DFT results

We ran DFT-PBEsol on the band of the antisymmetric deformation of CH3 bonded to N (the higher in wavenumber of 2 such; one mode per cell) at the reacting site before the step O-Hf(NEtMe)(OH)2* + H2O → O-Hf(OH)3* + HNEtMe (earlier: Hf(NEtMe)4 binds at O-H and loses NEtMe as HNEtMe, then H2O replaces the grafted group's NEtMe with OH, releasing HNEtMe (twice)) on α-cristobalite SiO2(101) with 4.9 single silanols per nm² (1.6 nm² cell) (remark: not checked against measurements) and found that its absolute IR intensity A per cell (E-field perpendicular to the surface) is 7.3 km/mol. We ran r2SCAN+rVV10 on the band of the rock of CH3 bonded to N (mixed with the N-C stretch of CH2 bonded to N and Ru; the higher in wavenumber of 2 such; one mode per cell) at the reacting site after the step NMe2* → MeN=CH2* + H* (earlier: NMe2 is adsorbed alone) on pristine Ru(0001) (in-plane cell area of 1.0 nm²) (remark: not checked against measurements; the product may have lower forms) and found that its absolute IR intensity A per cell (E-field perpendicular to the surface) is 0.0 km/mol. We ran rev-vdW-DF2 on the band of the rock of NH2 bonded to Si (6 modes per cell) at the reacting site before the step N-H* + HfBr4 → N-HfBr3* + HBr on β-Si3N4(0001) covered with NH2 (6.0 nm⁻²) and NH (6.0 nm⁻²) (in-plane cell area of 1.5 nm²) (remark: not checked against measurements) and found that its absolute IR intensity A per cell (E-field perpendicular to the surface) is 11 km/mol. When the band of the rock of SiH2 bonded to C and Ge (mixed with the rock of CH3 bonded to Si; one mode per cell) at the reacting site after the step SiH3CH3(g) → SiH2CH3* + H* (at the two atoms of one dimer (bare Si and bare Ge)) on clean Si(001)-2×1 (2.4 nm² cell) is calculated with DFT-PBEsol (remark: not checked against measurements; the product may have lower forms), the absolute IR intensity A per cell (E-field perpendicular to the surface) is 0.8 km/mol.